With r2SCAN, we obtain for chalcopyrite Ga0.5Al0.5As a rms displacement along one axis at 298 K (Ga) of 0.091 Å, a rms displacement along one axis at 298 K (Al) of 0.090 Å and a rms displacement along one axis at 298 K (As) of 0.084 Å. Calculations on Ca2La3Sb3O14 (R-3m) with r2SCAN yield a rms displacement along one axis at 298 K (Ca) of 0.094 Å, a rms displacement along one axis at 298 K (La) of 0.072 Å, a rms displacement along one axis at 298 K (Sb) of 0.053 Å and a rms displacement along one axis at 298 K (O) of 0.080 Å. With r2SCAN, we obtain for the titanium manganese cobalt germanide TiMnCoGe (F-43m) a rms displacement along one axis at 298 K (Ti) of 0.056 Å, a rms displacement along one axis at 298 K (Mn) of 0.054 Å, a rms displacement along one axis at 298 K (Co) of 0.058 Å and a rms displacement along one axis at 298 K (Ge) of 0.058 Å. With r2SCAN, we obtain for eta-Ti3NiAl2N a rms displacement along one axis at 298 K (Ti) of 0.060 Å, a rms displacement along one axis at 298 K (Ni) of 0.067 Å, a rms displacement along one axis at 298 K (Al) of 0.063 Å and a rms displacement along one axis at 298 K (N) of 0.063 Å. Calculations on the barium zinc tin fluoride BaZnSnF6 (P3) with r2SCAN yield a rms displacement along one axis at 298 K (Ba) of 0.113 Å, a rms displacement along one axis at 298 K (Zn) of 0.110 Å, a rms displacement along one axis at 298 K (Sn) of 0.119 Å and a rms displacement along one axis at 298 K (F) of 0.148 Å. With r2SCAN, we obtain for hcp Ru (P63/mmc) a rms displacement along one axis at 298 K (Ru) of 0.049 Å. Calculations on Th2N2Te (I4/mmm) with r2SCAN yield a rms displacement along one axis at 298 K (Th) of 0.068 Å, a rms displacement along one axis at 298 K (N) of 0.078 Å and a rms displacement along one axis at 298 K (Te) of 0.103 Å. With r2SCAN+U, we obtain for CuFe2(AsO4)2(OH)2 (P-1) a rms displacement along one axis at 298 K (Cu) of 0.087 Å, a rms displacement along one axis at 298 K (Fe) of 0.076 Å, a rms displacement along one axis at 298 K (H) of 0.163 Å, a rms displacement along one axis at 298 K (As) of 0.072 Å and a rms displacement along one axis at 298 K (O) of 0.097 Å. Calculations on wurtzstannite Cu2MnGeSe4 with r2SCAN yield a rms displacement along one axis at 298 K (Cu) of 0.135 Å, a rms displacement along one axis at 298 K (Mn) of 0.123 Å, a rms displacement along one axis at 298 K (Ge) of 0.098 Å and a rms displacement along one axis at 298 K (Se) of 0.106 Å. Calculations on the rubidium chromium vanadium oxide RbCrV2O7 (P2/c) with r2SCAN+U yield a rms displacement along one axis at 298 K (Rb) of 0.124 Å, a rms displacement along one axis at 298 K (Cr) of 0.067 Å, a rms displacement along one axis at 298 K (V) of 0.070 Å and a rms displacement along one axis at 298 K (O) of 0.088 Å. With r2SCAN, we obtain for the calcium copper fluoride Ca2CuF6 (Cmce) a rms displacement along one axis at 298 K (Ca) of 0.081 Å, a rms displacement along one axis at 298 K (Cu) of 0.088 Å and a rms displacement along one axis at 298 K (F) of 0.108 Å. With r2SCAN+U, we obtain for Ba2CoF6 (Cmce) a rms displacement along one axis at 298 K (Ba) of 0.094 Å, a rms displacement along one axis at 298 K (Co) of 0.090 Å and a rms displacement along one axis at 298 K (F) of 0.118 Å. Calculations on barium (Ba) (Im-3m) with r2SCAN yield a rms displacement along one axis at 298 K (Ba) of 0.184 Å. With r2SCAN+rVV10, we obtain for RhSeF (C2/m) a rms displacement along one axis at 298 K (Rh) of 0.086 Å, a rms displacement along one axis at 298 K (Se) of 0.090 Å and a rms displacement along one axis at 298 K (F) of 0.107 Å. With r2SCAN, we obtain for MnFe7 intermetallic (I4/mmm) a rms displacement along one axis at 298 K (Mn) of 0.078 Å and a rms displacement along one axis at 298 K (Fe) of 0.072 Å. Calculations on η-carbide-type Ti3Cu3O with r2SCAN yield a rms displacement along one axis at 298 K (Ti) of 0.074 Å, a rms displacement along one axis at 298 K (Cu) of 0.077 Å and a rms displacement along one axis at 298 K (O) of 0.068 Å. With r2SCAN+rVV10, we obtain for the lithium strontium antimonide LiSrSb (Pnma) a rms displacement along one axis at 298 K (Li) of 0.141 Å, a rms displacement along one axis at 298 K (Sr) of 0.105 Å and a rms displacement along one axis at 298 K (Sb) of 0.095 Å. Calculations on cesium hexafluorotitanate (Cs2TiF6) (P-3m1) with r2SCAN yield a rms displacement along one axis at 298 K (Cs) of 0.142 Å, a rms displacement along one axis at 298 K (Ti) of 0.119 Å and a rms displacement along one axis at 298 K (F) of 0.159 Å. With r2SCAN, we obtain for B4TeO8 (C2/c) a rms displacement along one axis at 298 K (B) of 0.061 Å, a rms displacement along one axis at 298 K (Te) of 0.069 Å and a rms displacement along one axis at 298 K (O) of 0.066 Å. Calculations on gallium metaphosphate (GaP3O9) (P21/c) with r2SCAN yield a rms displacement along one axis at 298 K (Ga) of 0.074 Å, a rms displacement along one axis at 298 K (P) of 0.079 Å and a rms displacement along one axis at 298 K (O) of 0.108 Å. With r2SCAN+rVV10, we obtain for C14H12Co3N2O12 (P-1) a rms displacement along one axis at 298 K (N) of 0.105 Å, a rms displacement along one axis at 298 K (H) of 0.172 Å, a rms displacement along one axis at 298 K (Co) of 0.092 Å, a rms displacement along one axis at 298 K (C) of 0.101 Å and a rms displacement along one axis at 298 K (O) of 0.115 Å. Calculations on BaAg5 intermetallic (P6/mmm) with r2SCAN yield a rms displacement along one axis at 298 K (Ba) of 0.128 Å and a rms displacement along one axis at 298 K (Ag) of 0.117 Å. Calculations on the potassium lithium sulfide KLiS (P4/nmm) with r2SCAN yield a rms displacement along one axis at 298 K (K) of 0.132 Å, a rms displacement along one axis at 298 K (Li) of 0.131 Å and a rms displacement along one axis at 298 K (S) of 0.108 Å. With r2SCAN+rVV10, we obtain for In2SbP (I-42d) a rms displacement along one axis at 298 K (In) of 0.114 Å, a rms displacement along one axis at 298 K (Sb) of 0.108 Å and a rms displacement along one axis at 298 K (P) of 0.103 Å. Calculations on the scandium zirconium nitride ScZr6N8 (Fm-3m) with r2SCAN yield a rms displacement along one axis at 298 K (Sc) of 0.052 Å, a rms displacement along one axis at 298 K (Zr) of 0.057 Å and a rms displacement along one axis at 298 K (N) of 0.062 Å. With r2SCAN+rVV10, we obtain for the rubidium indium sulfide Rb4In2S5 (P-1) a rms displacement along one axis at 298 K (Rb) of 0.196 Å, a rms displacement along one axis at 298 K (In) of 0.129 Å and a rms displacement along one axis at 298 K (S) of 0.155 Å. Calculations on Cs2Po (Fm-3m) with r2SCAN+rVV10 yield a rms displacement along one axis at 298 K (Cs) of 0.213 Å and a rms displacement along one axis at 298 K (Po) of 0.200 Å. With r2SCAN+rVV10, we obtain for the copper magnesium tin telluride Cu2MgSnTe4 (P-42m) a rms displacement along one axis at 298 K (Cu) of 0.140 Å, a rms displacement along one axis at 298 K (Mg) of 0.132 Å, a rms displacement along one axis at 298 K (Sn) of 0.113 Å and a rms displacement along one axis at 298 K (Te) of 0.116 Å. Calculations on Mg2NiH4 (C2/c) with r2SCAN yield a rms displacement along one axis at 298 K (Mg) of 0.106 Å, a rms displacement along one axis at 298 K (Ni) of 0.082 Å and a rms displacement along one axis at 298 K (H) of 0.171 Å. With r2SCAN, we obtain for Ca3BiO3Cl3 (Pnma) a rms displacement along one axis at 298 K (Ca) of 0.123 Å, a rms displacement along one axis at 298 K (Bi) of 0.095 Å, a rms displacement along one axis at 298 K (O) of 0.109 Å and a rms displacement along one axis at 298 K (Cl) of 0.145 Å. With r2SCAN, we obtain for Y3Rh3Ga8 (Immm) a rms displacement along one axis at 298 K (Y) of 0.083 Å, a rms displacement along one axis at 298 K (Rh) of 0.075 Å and a rms displacement along one axis at 298 K (Ga) of 0.084 Å. Calculations on the tantalum nickel sulfide Ta2Ni3S8 (Pbam) with r2SCAN yield a rms displacement along one axis at 298 K (Ni) of 0.081 Å, a rms displacement along one axis at 298 K (Ta) of 0.072 Å and a rms displacement along one axis at 298 K (S) of 0.083 Å.